AgHgScI6 in P312 by HSE => calculated minimum direct band gap 2.08 eV
Rb3PdC2F in P4/mmm by r2SCAN+rVV10 => net spin moment 0.0 μ_B/atom
Th2CH3 in P-3m1 by anisotropic Eliashberg theory in r2SCAN => anisotropic Eliashberg T_c (r2SCAN) 15.7 K
CdB21N21 in P-6, gap: G0W0 by the Bethe-Salpeter equation (on r2SCAN's bands) => BSE binding energy of the lowest singlet exciton 1.168 eV, first bright exciton's total oscillator strength 2.08 per nm³, oscillator strength of the first bright exciton along its strongest polarization direction 3.1 per nm³, E(S_1) − E(T_1) 1655.1 meV
In2NiSr in Cmcm, compare: mixture by BEEF-vdW against the same mixture => formation energy from competing phases (BEEF-vdW) -6 meV per atom
ThSi2-type BaGe2 in I4_1/amd by r²SCAN => solar absorptance of a flat surface 50 %, localised surface plasmon Q factor (−ε_1/ε_2) for 633 nm light 0.22, power reflection coefficient at 633 nm 44 %, daylight transmittance at a film thickness of 10 nm 45 %, reflectance contrast between polarisations at 633 nm 23 points, second-highest principal plasma energy divided by the highest 1
CuSe in F-43m by PBEsol, Reuss's bound at 300 K => Reuss-averaged bulk modulus at 300 K (PBEsol) 79 GPa
Zr3LiO5N in P3m1 by HSE => E_form -2.9 eV atom⁻¹
Cs2TeI2Cl4 in I4/mmm by HSE => calculated minimum direct band gap 2.45 eV
Mo4O11Br2 in C2 by r2SCAN+rVV10 (remark: without LO-TO splitting) => ω_max(Γ) 946 cm-1
SnRb2Br6 in P-3m1 by r2SCAN+rVV10 => net spin moment 0.0 μ_B/atom
KPdSb in Cmcm by r²SCAN => cell volume per atom 26 A^3/atom
SnS2 in I4_1/amd by r2SCAN+rVV10 => crystallographic density D_x 4.11 g/cm^3, energy above the convex hull of competing phases 220 meV per atom, cohesive energy E_c 3.51 eV atom⁻¹ [observed: SnS2 (P-3m1): cohesive energy 3.49 eV per atom (heats of formation); SnS2 (berndtite, P-3m1): density 4.5 g/cm³ (synthetic)]
SrPd2Ga2 in I4/mmm by r²SCAN => cell volume per atom 20 A^3/atom
HfCs2F6 in P-3m1 by r²SCAN => crystallographic density D_x 5.27 g/cm^3, energy above the convex hull of competing phases -43 meV per atom, cohesive energy E_c 5.16 eV atom⁻¹
In2PbK2O6 in C2/m by r²SCAN => conduction-band effective mass 0.41 m_e
Li2SrHg2 in I4/mmm by GGA-PBEsol => crystallographic density D_x 7.37 g/cm^3, DOS at the Fermi level 0.63 per eV per atom
PtPdY2 in Fm-3m by r²SCAN => E_form -1.1 eV atom⁻¹
MnSrSbF in P4/nmm by r²SCAN => net spin moment 0.0 μ_B/atom
Cu2SrSi in R-3m by r²SCAN => crystallographic density D_x 5.16 g/cm^3, cohesive energy E_c 3.88 eV atom⁻¹, DOS at the Fermi level 0.30 per eV per atom
Ti6Cd6TeO20 in P1 by r²SCAN => E_form -2.4 eV atom⁻¹
CsCaAuHg3 in P3m1 by GGA-PBEsol => crystallographic density D_x 8.85 g/cm^3, DOS at the Fermi level 0.56 per eV per atom
NiAs-type TiSb in P63/mmc by PBEsol with the coupling to phonons => Sommerfeld coefficient 6.07 mJ/(mol K²)
Ir2BaAsP in P3_1 by HSE => calculated minimum direct band gap 0.41 eV